monoclinic hafnium oxide, Y-Zr pair (Y(Hf)–Zr(Hf)), charge +1, spin 1, about C1 symmetry, nucleus: Y with 7 O at 2.16 to 2.37 Å, part of the defect, 2.37 Å from the atom with the most spin
functional: r2SCAN on HSE06 geometries
remark: the isotropic part lacks core polarization
isotropic hyperfine constant a of yttrium-89: 2.43 MHz
axial component b of the ⁸⁹Y hyperfine tensor (where A∥ = a + 2b): 0.19 MHz

cubic yttrium oxide, H-O pair (H(i)–O(i)), charge 0, spin 1/2, about C1 symmetry, nucleus: Y with 6 O at 2.25 to 2.30 Å, 4.18 Å from the atom with the most spin
functional: PBEsol on HSE06 geometries
remark: this charge is never the stable one; the isotropic part lacks core polarization
isotropic hyperfine constant a of yttrium-89: -3.10 MHz
axial component b of the ⁸⁹Y hyperfine tensor (where A∥ = a + 2b): -2.03 MHz